We ran DFT (PBE) on Pb₂HfTiO₆ in No. 99 (-1.5% biaxial strain in the (100) plane) and found that its electron effective mass is 0.52 m_e.

We ran DFT (PBEsol) on K₂HF in No. 123 (+2% biaxial strain in the (110) plane) and found that its static dielectric constant is 8.3.

When CaC2 in I4/mmm is calculated with DFT (PBEsol), the lowest optical phonon at the zone centre (negative if imaginary) is 232.9 cm⁻¹.

We ran DFT (PBE) on Au₂PbPSb in No. 38 (+3% biaxial strain in the (001) plane) and found that its density of states within about 0.2 eV of the Fermi level is 0.453 states/eV per atom, its energy relative to the unstrained cell is 12.98 meV/atom and its mean in-plane stress, positive in tension is 2.353 GPa.

We ran DFT (LDA) on Al₃NPAs in No. 156 and found that its formation energy is -0.61 eV/atom.

We ran DFT (PBEsol) on AgCrSSe in No. 160 (+1.5% uniaxial strain along [0001], other dimensions held) and found that its mean distance to the nearest neighbour is 2.427 Å, its shortest distance from Ag to its first shell of neighbours is 2.407 Å and its longest distance from Ag to its first shell of neighbours is 2.407 Å.

When chalcopyrite CuAlSe2 in I-42d (+3% biaxial strain in the (001) plane, other dimensions held) is calculated with DFT (PBEsol), the lowest optical phonon at the zone centre (negative if imaginary) is 62.42 cm⁻¹.

We ran DFT (PBE) on BaTiO3 in Amm2 (-1.2% biaxial strain in the (100) plane) and found that its energy relative to the unstrained cell is 1.645 meV/atom and its mean in-plane stress, positive in tension is -1.578 GPa.

We ran MS2 on WMoCSi in Pmm2 and found that its density of states within about 0.2 eV of the Fermi level is 0.462 states/eV per atom and its mean Fermi velocity is 3.832 10⁵ m/s.

When Ga5P4As in R3m (-1.6% uniaxial strain along [1-100]) is calculated with DFT (PBEsol), the electron effective mass is 0.33 m_e.

When TiS₂ in No. 164 (-1.5% biaxial strain in the (0001) plane) is calculated with GFN1-xTB (tight binding) (remark: doubtful: it relaxed to a cell whose proportions differ from the given one's by over 8%), the density of states within about 0.2 eV of the Fermi level is 0.310 states/eV per atom, the mean Fermi velocity is 1.037 10⁵ m/s, the energy relative to the unstrained cell is 2.842 meV/atom and the mean in-plane stress, positive in tension is -1.980 GPa.

When Sr₂ZrTiO₆ in No. 38 is calculated with DFT (LDA) (remark: doubtful), the hole mass (harmonic mean over directions) is 1.357 m_e.

We ran DFT (PBEsol) on 4H-SiC in No. 186 (at 6 GPa) and found that its static dielectric constant is 10.5. As measured, SiC (4H, P63mc) at ambient pressure has a static permittivity of 10.

When Ga3Al3As5Sb in P3m1 (+2% biaxial strain in the (0001) plane, other dimensions held) is calculated with DFT (r2SCAN) (remark: without LO-TO splitting), the highest zone-center phonon is 369 cm-1.

When Cr₂MnAs₃ in No. 164 is calculated with SevenNet-0 (machine-learned potential), the lowest optical phonon at the zone centre (negative if imaginary) is 52.71 cm⁻¹.

When NaAu3S2 in Fd-3m is calculated with MACE-MPA-0 (machine-learned potential), the formation energy is -0.24 eV/atom.

We ran DFT (PBE) on B₃BiAsSb in No. 156 and found that its hole mass (harmonic mean over directions) is 0.185 m_e, its shear modulus (Hill average) is 81.68 GPa, its Young's modulus (Hill average) is 189.6 GPa, its elastic constant C11 is 208.6 GPa and its elastic constant C12 is 40.12 GPa.

We ran DFT (PBEsol) on fluorite-type CoSi2 in Fm-3m (-2.25% biaxial strain in the (111) plane, other dimensions held) (remark: without LO-TO splitting) and found that its highest zone-center phonon is 380 cm-1.

When Mo₂NiAl in No. 225 (at 6 GPa) is calculated with SevenNet-l3i5 (machine-learned potential) (remark: without LO-TO splitting), the highest zone-center phonon is 329 cm-1.

When ordered TiS₁.₅Se₀.₅ in No. 156 is calculated with DFT (r2SCAN), the density of states within about 0.2 eV of the Fermi level is 0.160 states/eV per atom.

We ran PET-OMat-S (machine-learned potential) on Sr2MnReBi4 in I-4m2 and found that its formation energy is -0.07 eV/atom.

We ran HSE06@PBE on an isolated sheet of PbSnCl₄ (on the lattice of PbSnBr4) and found that its electron affinity is 4.15 eV.

We ran DFT (PBEsol) on SrHfO₃ in No. 38 and found that its energy relative to the P4mm structure is 0.04 meV/atom.

We ran rigid-ion Morse (force field) on ilmenite-type MgTiO₃ (at 5 GPa) and found that its lowest optical phonon at the zone centre (negative if imaginary) is 230.2 cm⁻¹.